First-principles data

1. amorphous InGaZnO₄ generated with a cooling rate of 3 K/ps, O atom (neighbours Zn at 2.03 Å (which has 4 O), Ga at 2.04 Å (5 O), In at 2.13 Å (4 O), Ga at 2.30 Å (4 O); 2.44 Å from the defect) at an O vacancy (charge +1; the missing O was bonded to 1 Ga and 2 Zn; nearest metals Ga at 1.5 Å, Zn at 2.0 Å, Zn at 2.0 Å, Ga at 2.9 Å and Ga at 3.0 Å): HSE06 on r²SCAN geometries (remark: not checked against measurements; a learned potential made the glass; this form is never the stable one in HSE06) isotropic ¹⁷O hyperfine coupling -82.0 MHz, principal ¹⁷O hyperfine value (smallest in size) -70.0 MHz, principal ¹⁷O hyperfine value (middle in size) -70.0 MHz, principal ¹⁷O hyperfine value (largest in size) -106 MHz